DFT results

triclinic Li₂CaMgBr₄Cl₂ (P1, #1) (+2% axial strain in the [010] direction) was studied in PBEsol, where its theoretical E_g equals 4.5 eV.